Calculated properties

Al4SbP3 (P-43m), Sn on the Sb site, 1/4 substitution | DFT (PBE) (remark: doubtful: it includes the strain energy of another functional's geometry) | ΔE_sub: 1.77 eV
WMoSe3Te (P3m1), Bi on the W site, 1/4 substitution | rVV10 (remark: doubtful: it includes the strain energy of another functional's geometry) | ΔE_sub: 3.52 eV
CoNi2Si6 (P-3m1), Ge on the Si site (next to 3 Co, 1 Ni and 6 Si), 1/24 substitution | DFT (PBE) (remark: doubtful: it includes the strain energy of another functional's geometry) | ΔE_sub: 0.76 eV
Zr2Ta5C7 (C2/m), F substituting for C (site 3 of 4), 1 in 21 | r2SCAN+D3(BJ) (remark: doubtful: it includes the strain energy of another functional's geometry) | ΔE_sub: -2.39 eV
NbNiAl2 (I-4m2), Hg on the Al site (site 1 of 2), 1/18 substitution | DFT (PBE) | ΔE_sub: 1.71 eV
tetragonal scheelite BiVO4 (I41/a), Hf substituting for Bi, 1 in 4 | r2SCAN meta-GGA (remark: doubtful) | ΔE_sub: -5.55 eV
Si2GeSn (P-4m2), Sb on the Sn site, +2% biaxial strain in the (001) plane, 1/8 doping | MACE-MPA-0 (machine-learned potential) | ΔE_sub: 0.19 eV
RuVCN (P3m1), W on the vanadium site (next to 6 N), 1/8 substitution | PET-OMAD-S (machine-learned potential) | ΔE_sub: 1.25 eV
Ge2SiC (P-4m2), P on the Ge site, 1/16 substitution | r2SCAN meta-GGA | ΔE_sub: 0.20 eV
Sc2InGaO6 (R3), Cd on the Ga site, 1/4 substitution | r2SCAN meta-GGA (remark: doubtful: it includes the strain energy of another functional's geometry) | ΔE_sub: 4.05 eV
Ca2CuO2Br2, S on the Br site in a sheet, 1/8 substitution | PET-OMat-S (machine-learned potential) | ΔE_sub: 1.85 eV
CdAl2S4 (I41/amd), Bi substituting for Cd, 1 in 4 | DFT (PBEsol) (remark: doubtful) | ΔE_sub: 2.79 eV
Pt2Al3 (P-3m1), Ga substituting for Al (11-fold site), 1 in 18 | PW91 (remark: doubtful: it includes the strain energy of another functional's geometry) | ΔE_sub: 0.72 eV
HfSnS4 (Imma), Al on the Sn site, 1/4 substitution | DFT (PBEsol) | ΔE_sub: -0.82 eV
GaAlBAs3 (P3m1), Zn on the Ga site, 1/9 substitution | r2SCAN+D4 | ΔE_sub: 0.69 eV
K2NaCl3 (P-3m1), Se on the Cl site (next to 6 K), 1/12 substitution | DFT-LDA (remark: doubtful: it includes the strain energy of another functional's geometry) | ΔE_sub: 3.86 eV